DFT-HSE06 predicts that a neutral missing Mg atom (VMg) in tetragonal MgCdZn2Te4 [I-4] (40-atom host supercell, chemical potentials taken from the elemental phases) (remark: doubtful: it includes the strain energy of another functional's geometry) has a formation energy E_f of 4.20 eV.
PET-OMAD-S (machine-learned potential) predicts that a neutral Ti-on-Hf antisite in HfTiN2 [P63/mmc] (32-atom cell, from the pure elements) has a formation energy E_f of -0.01 eV.
AM05 predicts that neutral antisite Sn on the Cd sublattice (SnCd) in monoclinic Pb2CdSnSe4 [P2/m] (32-atom host supercell, chemical potentials taken from the elemental phases) (remark: doubtful: it includes the strain energy of another functional's geometry) has a formation energy E_f of -0.08 eV.
DFT-PBEsol predicts that neutral antisite Ga on the Sb sublattice (GaSb) in orthorhombic Ga4N2PSb [Pmm2] (32-atom host supercell, chemical potentials taken from the elemental phases) has a formation energy E_f of -1.39 eV.
DFT-HSE06 predicts that neutral interstitial La (La_i) in tetragonal La2RhBi4 [P-4m2] (28-atom host supercell, chemical potentials taken from the elemental phases) (remark: doubtful: it includes the strain energy of another functional's geometry) has a formation energy E_f of -0.90 eV.
DFT (LDA) gives neutral interstitial F (F_i) in cubic Rb2NaRuF6 [Fm-3m] (30-atom host supercell, chemical potentials taken from the elemental phases) (remark: doubtful: it includes the strain energy of another functional's geometry) a formation energy E_f of -2.07 eV.
optPBE-vdW predicts that a neutral W-on-Ti antisite in Ti2WMoS8 [Imm2] (24-atom cell, from the pure elements) (remark: doubtful: it includes the strain energy of another functional's geometry) has a formation energy E_f of 1.67 eV.
DFT-r2SCAN predicts that a neutral missing Cs atom (VCs) in rhombohedral Cs3PS3 [R3m] (28-atom host supercell, chemical potentials taken from the elemental phases) has a formation energy E_f of 2.43 eV.
rev-vdW-DF2 gives the neutral N interstitial (N_i) in monoclinic Y6PSe3S2 [C2/m] (36-atom host supercell, chemical potentials taken from the elemental phases) (remark: doubtful: it includes the strain energy of another functional's geometry) a formation energy E_f of -0.50 eV.
vdW-DF2 predicts that neutral antisite Sb on the Cu sublattice (SbCu) (site 1 of 11) in monoclinic Cu11Sb3 [Pm] (28-atom cell, Cu-rich growth conditions) (remark: doubtful: it includes the strain energy of another functional's geometry) has a formation energy E_f of 2.39 eV.
MACE-MPA-0 (machine-learned potential) predicts that a neutral missing C atom (VC) in orthorhombic TiW4CN4 [Amm2] (50-atom host supercell, chemical potentials taken from the elemental phases) has a formation energy E_f of 0.92 eV.
DFT-PBEsol predicts that neutral interstitial Te (Te_i) in monoclinic TiSn3S4Te4 [C2/m] (36-atom host supercell, chemical potentials taken from the elemental phases) has a formation energy E_f of 1.09 eV.
DFT-HSE06 gives neutral antisite Sc on the Zr sublattice (ScZr) in tetragonal Sc4ZrCu [P4/mmm] (24-atom host supercell, chemical potentials taken from the elemental phases) (remark: doubtful: it includes the strain energy of another functional's geometry) a formation energy E_f of 0.15 eV.
r²SCAN+D3(BJ) gives a neutral missing Se atom (Va_Se) (site 2 of 2) in monoclinic Mo3VS6Se2 [Cm] (24-atom host supercell, chemical potentials taken from the elemental phases) a formation energy E_f of 3.00 eV.
DFT-PBEsol gives a neutral missing P atom (VP) (site 1 of 2) in orthorhombic In6P2AsSb3 [Pmm2] (24-atom host supercell, chemical potentials taken from the elemental phases) a formation energy E_f of 1.81 eV.
WC predicts that a neutral missing Au atom (VAu) (site 3 of 4) in triclinic La3Au8Al3 [P-1] (28-atom host supercell, chemical potentials taken from the elemental phases) (remark: doubtful: it includes the strain energy of another functional's geometry) has a formation energy E_f of 1.89 eV.